Simulation summary

At the MACE-MPA-0 (machine-learned potential) level, a neutral O vacancy defect (Vac_O) (next to 1 Cu) in rhombohedral ordered CuIn0.5Al0.5O2 in R-3m (32-atom supercell, referenced to the pure elements) shows an E_form of 4.34 eV. At the GGA-PBEsol level, neutral interstitial O (O_i) in beta-Si3N4 in P6_3/m (28-site supercell, μ_Si at the Si-rich limit) shows an E_form of 1.42 eV. At the DFT-LDA level, a neutral C-on-Si antisite defect (C_Si) (next to 1 C) in trigonal CSi3 in P3m1 (36-site supercell, μ_C at the C-rich limit) (remark: doubtful: it includes the strain energy of another functional's geometry) shows an E_form of 0.57 eV. At the GGA-PBEsol level, a neutral S-on-Sb antisite defect (S_Sb) (next to 2 S and 4 Te) in a sheet of ordered Sb2S1.5Te1.5 (20-atom supercell, referenced to the pure elements) shows an E_form of 1.10 eV. At the GGA-PBEsol level, a neutral Mg vacancy defect (Vac_Mg) in trigonal ordered Mg0.5Zn0.5O in P3m1 ((0001) biaxial strain ε = +2%, 36-atom cell, relative to the pure elements) shows an E_form of 8.45 eV. According to DFT-LDA, a neutral S-on-W antisite defect (S_W) in a sheet of WS2 (36-site supercell, μ_W at the W-rich limit) (remark: doubtful: it includes the strain energy of another functional's geometry) has an E_form of 7.29 eV. According to PET-OMAD-S (machine-learned potential), the neutral Au self-interstitial (Au_i) in L12 PtAu3 (32-site supercell, μ_Pt at the Pt-rich limit) has an E_form of 4.78 eV. According to SevenNet-0 (machine-learned potential), a neutral Sr vacancy defect (Vac_Sr) in cubic Sr2TiNbO6 in Fm-3m (30-atom supercell, referenced to the pure elements) has an E_form of 2.88 eV. According to PBE+D3(BJ), a neutral S-on-Se antisite defect (S_Se) (next to 3 W) in trigonal TaWS2Se2 in P3m1 (24-atom supercell, referenced to the pure elements) has an E_form of -0.51 eV. At the WC level, a neutral O vacancy defect (Vac_O) (site 1 of 4) in orthorhombic ordered Sn0.5Ge0.25Si0.25O2 in Cmm2 (24-atom supercell, referenced to the pure elements) (remark: doubtful: it includes the strain energy of another functional's geometry) shows an E_form of 3.63 eV. According to r²SCAN, neutral interstitial O (O_i) in trigonal Rb4GaVF12 in P-3m1 (36-atom supercell, referenced to the pure elements) (remark: doubtful: it includes the strain energy of another functional's geometry) has an E_form of 2.23 eV. According to DFT-LDA, a neutral Al vacancy (site 2 of 3) in Al2O3 in R-3 (40-atom cell, O-rich) has an E_form of 5.02 eV. At the r²SCAN level, a neutral S vacancy (next to 3 Al and 1 Cu) in CuAl5S8 in F-43m (28-atom cell, from the pure elements) (remark: doubtful: it includes the strain energy of another functional's geometry) shows an E_form of 4.31 eV. According to optB86b-vdW, neutral interstitial F (F_i) in rhombohedral Al2S3 in R-3c (30-site supercell, μ_Al at the Al-rich limit) (remark: doubtful: it includes the strain energy of another functional's geometry) has an E_form of -0.52 eV. At the GGA-PBEsol level, a neutral Al vacancy defect (Vac_Al) (next to 1 As and 3 Sb) in rhombohedral ordered Ga0.5Al0.5As0.75Sb0.25 in R3m (32-atom supercell, referenced to the pure elements) (remark: doubtful: it includes the strain energy of another functional's geometry) shows an E_form of 2.17 eV. According to PET-OMat-S+D3(BJ) (machine-learned potential), a neutral S vacancy defect (Vac_S) (site 6 of 6) in trigonal ordered W0.5Mo0.5S1.5Se0.5 in P3m1 (36-atom supercell, referenced to the pure elements) has an E_form of 3.66 eV.